Calculations on an In atom (neighbours O at 2.11, 2.12 and 2.16 Å; nearest metal Ga at 3.35 Å; 1.6 Å from the defect) with the most spin in its sphere at an O vacancy (charge +1; the missing O was bonded to 1 In and 2 Ga; nearest metals In at 1.6 Å, Ga at 2.6 Å, Ga at 3.1 Å, Zn at 3.3 Å and Ga at 3.4 Å) in amorphous indium gallium zinc oxide with an atomic ratio of In:Ga:Zn = 1:4:1 with HSE06 on r2SCAN geometries (remark: not checked against measurements; a learned potential made the glass; this method's Ga and In couplings were 30 to 70% too small in two measured radicals; the isotropic part lacks core polarization; this form is never the stable one in HSE06) yield an isotropic hyperfine parameter a for In-115 of 7130 MHz, a smallest-magnitude principal value of the ¹¹⁵In hyperfine tensor of 7035 MHz, a principal value of A(¹¹⁵In) with the second-largest magnitude of 7036 MHz and a largest-magnitude principal value of the ¹¹⁵In hyperfine tensor of 7318 MHz.

With rev-vdW-DF2//r2SCAN+rVV10, we obtain for the reaction Si-H* + TiI4 → Si-I* + TiHI3 on Si(100)-(2×1), with one H on each dimer atom (1.18 nm² cell) (remark: r2SCAN+rVV10 missed its lab check on barriers) an activation energy from the adsorbed state of 1.03 eV and a saddle-point energy relative to the isolated reactants of 0.57 eV.